[r2SCAN] amorphous InGaZnO4 of low density (5.24 g/cm³), O atom (bonded to 1 In, 1 Ga and 2 Zn; 3.28 Å from the defect) at an O vacancy (charge 0; the missing O was bonded to 1 Ga and 2 Zn; nearest metals Ga at 1.4 Å, Zn at 1.6 Å, Zn at 2.4 Å, Zn at 3.2 Å and In at 3.5 Å) (remark: such values missed their lab check; a learned potential made the glass): ¹⁷O quadrupolar coupling constant C_Q = -2.73 MHz, electric-field-gradient (EFG) asymmetry η = 0.70